Computed values

Task: estimate the r2SCAN+rVV10 shifted to the HSE06 gap result for BaLu2Te4 (#62).
Answer: n (E ∥ a, λ = 589 nm) 3.06, b-axis refractive index at 589 nm 3.19 and refractive index for 589 nm light polarised parallel to the c-axis 3.13

Q: What does r2SCAN+rVV10 shifted to the HSE06 gap give for Tl4Y3BiS8 (#166)?
A: The n(E ⊥ c) at 589 nm is 3.13 and the refractive index for 589 nm light polarised parallel to the c-axis is 3.20.

Q: What does r2SCAN shifted to the HSE06 gap+SOC give for K2U2MoO10 (#14)?
A: The 589 nm refractive index along an indicatrix axis inclined at 7° to a is 1.91, the b-axis refractive index at 589 nm is 1.92 and the refractive index at 589 nm nearly normal to the ab plane is 1.94.

Q: What does r2SCAN shifted to the HSE06 gap give for Na2ErYS4 (#10)?
A: The n(589 nm, E ⊥ ab) is 2.22, the b-axis refractive index at 589 nm is 2.35 and the n (E ∥ a, λ = 589 nm) is 2.35.

Task: estimate the r2SCAN+rVV10 shifted to the HSE06 gap result for C5H8N4O6 (#2).
Answer: refractive index at 43° from [001] at a wavelength of 589 nm 1.45, refractive index at 589 nm in a direction 21° from the b axis 1.90 and refractive index at 49° from [001] at a wavelength of 589 nm 2.09

Task: estimate the r2SCAN+rVV10 shifted to the HSE06 gap result for C18H16Br2N4 (#14).
Answer: b-axis refractive index at 589 nm 1.66, 589 nm refractive index along an indicatrix axis inclined at 39° to a 1.82 and refractive index at 30° from [001] at a wavelength of 589 nm 3.15

Task: estimate the r2SCAN shifted to the HSE06 gap+SOC result for C12H14BiBr5N2 (P21/c).
Answer: refractive index at 589 nm nearly normal to the ab plane 2.06, b-axis refractive index at 589 nm 2.29 and 589 nm refractive index along an indicatrix axis inclined at 7° to a 3.08

Task: estimate the r2SCAN+rVV10 shifted to the HSE06 gap result for K2LaAcTe4 (P2/m).
Answer: n(589 nm, E ⊥ ab) 2.50, b-axis refractive index at 589 nm 2.73 and n (E ∥ a, λ = 589 nm) 2.73

Task: estimate the r2SCAN shifted to the HSE06 gap result for Ag2PbAlF8 (P-1).
Answer: refractive index at 5° from [001] at a wavelength of 589 nm 1.18, 589 nm refractive index along an indicatrix axis inclined at 22° to a 1.64 and refractive index at 589 nm in a direction 26° from the b axis 1.78

Q: What does r2SCAN+rVV10 shifted to the HSE06 gap give for K2Li2UTe4 (#12)?
A: The refractive index at 589 nm nearly normal to the ab plane is 2.54, the 589 nm refractive index along an indicatrix axis inclined at 28° to a is 2.69 and the refractive index at 589 nm in a direction 28° from the b axis is 2.76.

Task: estimate the r2SCAN shifted to the HSE06 gap result for RbPaNb2O8 (#164).
Answer: n(E ⊥ c) at 589 nm 1.78 and refractive index for 589 nm light polarised parallel to the c-axis 1.86

Q: What does r2SCAN+rVV10 shifted to the HSE06 gap give for C20H40Ag2N2O6S8 (#2)?
A: The refractive index at 42° from [001] at a wavelength of 589 nm is 1.77, the refractive index at 589 nm in a direction 39° from the b axis is 1.80 and the 589 nm refractive index along an indicatrix axis inclined at 30° to a is 1.86.

Q: What does r2SCAN+rVV10 shifted to the HSE06 gap give for C14H19NO4 (#2)?
A: The 589 nm refractive index along an indicatrix axis inclined at 25° to a is 1.61, the refractive index at 589 nm in a direction 39° from the b axis is 1.72 and the refractive index at 44° from [001] at a wavelength of 589 nm is 1.88.

Q: What does r2SCAN+U shifted to the HSE06 gap give for Li2SrMnCl6 (#146)?
A: The n(E ⊥ c) at 589 nm is 1.74 and the refractive index for 589 nm light polarised parallel to the c-axis is 1.73.

Task: estimate the r2SCAN+rVV10 shifted to the HSE06 gap result for C15H15F2NO3 (#2).
Answer: refractive index at 11° from [001] at a wavelength of 589 nm 1.51, 589 nm refractive index along an indicatrix axis inclined at 26° to a 1.79 and refractive index at 589 nm in a direction 23° from the b axis 1.90

Q: What does r2SCAN+rVV10 shifted to the HSE06 gap give for GaI2Cl (#2)?
A: The 589 nm refractive index along an indicatrix axis inclined at 37° to a is 1.96, the 589 nm refractive index along an indicatrix axis inclined at 55° to a is 2.02 and the refractive index at 589 nm in a direction 27° from the b axis is 2.19.